Simulation summary

Formula & Space group & Theory & Magnetic moment on the cerium atom [μ_B] & Magnetic moment on the nickel atom [μ_B] & Magnetic moment on the oxygen atom [μ_B] \\
\hline
CeNiUO6 & P-31c, No. 163 & r²SCAN+U & 0.05 & 1.67 & 0.04 \\